Simulation summary

When a P63/mmc K3Bi (0001)/P-3m1 ZrS2 (0001) junction is calculated with r2SCAN+rVV10, the W_sep is 0.67 J/m², the shortest film–substrate distance is 3.08 Å and the interfacial dipole is -3.02 eV.